At the HSE level, the sodium–indium complex (Na<sub>i</sub>–In<sub>Si</sub>) in diamond cubic Si (remark: shallow levels aren't counted) shows a most favorable charge state for all E<sub>F</sub> from VBM to CBM of 0 e.

According to HSE, the zinc–tin complex (Zn<sub>Ga</sub>–Sn<sub>Ga</sub>) in zinc-blende GaAs (F-43m) (remark: shallow levels aren't counted) has a most favorable charge state for all E<sub>F</sub> from VBM to CBM of 0 e.

According to HSE, the gallium–boron complex (Ga<sub>Ge</sub>–B<sub>Ge</sub>) in alpha-Ge (remark: shallow levels aren't counted) has a most favorable charge state for all E<sub>F</sub> from VBM to CBM of -2 e.